PBE+D3(BJ) run on ReSSe in #186 finished: elastic constant C33 = 65.19 GPa, elastic constant C44 = 19.68 GPa
PBEsol run on ordered Ga0.75Al0.25N in #156 finished: elastic constant C33 = 380.8 GPa, elastic constant C44 = 94.19 GPa, Poisson's ratio (Hill average) = 0.260, Vickers hardness (empirical estimate) = 16.55 GPa, longitudinal speed of sound in a polycrystal = 7.885 km/s, transverse speed of sound in a polycrystal = 4.489 km/s
r2SCAN run on PbSi2 in #156 finished: elastic constant C33 = 126.2 GPa, elastic constant C44 = 34.55 GPa, Poisson's ratio (Hill average) = 0.238, longitudinal speed of sound in a polycrystal = 4.435 km/s, transverse speed of sound in a polycrystal = 2.599 km/s, elastic Debye temperature = 288.9 K
PW91 run on SiSn in P3m1 finished: elastic constant C33 = 117.5 GPa, elastic constant C44 = 33.64 GPa, Poisson's ratio (Hill average) = 0.228, Vickers hardness (empirical estimate) = 5.636 GPa, longitudinal speed of sound in a polycrystal = 4.960 km/s, transverse speed of sound in a polycrystal = 2.944 km/s
LDA run on PbSi5 in #156 finished: elastic constant C33 = 165.6 GPa, elastic constant C44 = 44.18 GPa, Poisson's ratio (Hill average) = 0.257, longitudinal speed of sound in a polycrystal = 5.648 km/s, transverse speed of sound in a polycrystal = 3.230 km/s, elastic Debye temperature = 381.6 K
PBE run on Cs2FCl in R-3m finished: elastic constant C33 = 25.27 GPa, elastic constant C44 = 9.73 GPa
LDA run on wurtzite CdTe in P63mc finished: elastic constant C33 = 78.79 GPa, elastic constant C44 = 12.20 GPa, Poisson's ratio (Hill average) = 0.355, longitudinal speed of sound in a polycrystal = 3.306 km/s, transverse speed of sound in a polycrystal = 1.566 km/s, elastic Debye temperature = 163.3 K; vs experiment: CdTe (cubic, F-43m): Debye temperature 160 K; CdTe (zincblende, F-43m): Poisson's ratio 0.41, longitudinal speed of sound 3.35 km/s, transverse speed of sound 1.7 km/s (300 K)
PBE run on Tl2BrCl in P4/mmm finished: elastic constant C33 = 38.65 GPa, elastic constant C44 = 5.95 GPa, Poisson's ratio (Hill average) = 0.329, longitudinal speed of sound in a polycrystal = 2.163 km/s, transverse speed of sound in a polycrystal = 1.092 km/s, elastic Debye temperature = 115.0 K